Calculated properties

Calculations on an O atom (bonded to 3 In and 1 Zn at 2.04 to 2.23 Å) in amorphous InGaZnO4 (cooled at 270 K/ps) (defect-free, quenched sample 6) with r2SCAN (remark: such values missed their lab check; a learned potential made the glass) yield a C_Q (e²qQ/h) of ¹⁷O of -3.60 MHz and a quadrupolar asymmetry parameter η<sub>Q</sub> of 0.64.